DFT results

According to HSE, α-GeTe (R3m, No. 160) (+3% [11-20] uniaxial strain) has a calculated smallest direct gap of 1.062 eV.